First-principles data

According to PBEsol, a slab model of the (100) surface of Ag3Ni2 (roughly 8 Å in thickness, outermost Ag sites occupied by Au) (remark: doubtful) has a near-Fermi-level density of states (DOS, window half-width ≈ 0.2 eV) of 0.956 states/eV per atom and a spin polarisation of the electronic states near the Fermi level of -50.04 %.
At the r²SCAN+D3(BJ) level, the (100) surface of Be2CaGe2 in P4/nmm, No. 129 (d_slab = 8.1 Å) shows a near-Fermi-level density of states (DOS, window half-width ≈ 0.2 eV) of 0.233 states/eV per atom.
According to PBEsol, the (110) surface of CaF2-type nickel disilicide (d_slab = 9.6 Å) has a near-Fermi-level density of states (DOS, window half-width ≈ 0.2 eV) of 0.339 states/eV per atom.
At the PBE level, the (11-20) surface of ordered Zr0.5Ti0.5N in R-3m, No. 166 (d_slab = 4.7 Å) (remark: doubtful) shows a near-Fermi-level density of states (DOS, window half-width ≈ 0.2 eV) of 0.561 states/eV per atom.